crystal  system  method  remark  harmonic frequency [1/cm]
pristine Si(001)(2×1)  band of the Ge-H stretch of GeH bonded to three Si (one mode per cell) at the reacting site after the step SnH4(g) → SnH3* + H* (at neighbouring atoms of two dimers in one row (bare Ge and bare Ge)), A_cell = 2.4 nm²  rev-vdW-DF2  the product may have lower forms  1956